{"formula": "amorphous phase of In-Ga-Zn-O with 2:3:1 cation stoichiometry", "case": "In atom (bonded to 5 O; 3.10 Å from the defect) at an O vacancy holding one H (charge -1; as H on metal; the missing O was bonded to 1 In, 1 Ga and 1 Zn; nearest metals In at 1.8 Å, Zn at 2.1 Å, Ga at 2.3 Å, In at 3.2 Å and In at 3.3 Å)", "xc": "HSE06 on r2SCAN geometries", "remark": "such values missed their lab check, which had only other elements; a learned potential made the glass; it may ionize in a larger cell; metals trap two of the electrons, and in HSE06 such forms are almost never as stable as charge +1; includes a lasting rearrangement of the glass; the sign means little, as η is near 1", "quadrupole coupling C_Q of ¹¹⁵In [MHz]": -169}